First-principles data

Task: estimate the rev-vdW-DF2 result for c-CH(O)CHCHCHCH/Rh(111).
Answer: d$_{min}$(O–Rh), adsorbate O to surface Rh 1.98 Å, d$_{min}$(C–Rh), adsorbate C to surface Rh 2.10 Å, d(O–C) in the adsorbate 1.40 Å and longest C–C bond in the adsorbed species 1.55 Å